Simulation summary

According to r2SCAN+rVV10, the etch step (*O)3SiF + H2O(g) → (*O)2SiF(OH) + *OH (H2O breaking the Si-O back bond; biaxially strained by -4%) on single-silanol-terminated (101) surface of α-cristobalite SiO2 with a hydroxyl density of 4.9 nm⁻² (1.50 nm² cell) (remark: charges from the smooth valence density) has an atoms-in-molecules charge on the reacting silicon atom in the transition structure of 3.26 e and an atoms-in-molecules charge on the reacting hydrogen atom in the transition structure of 0.65 e.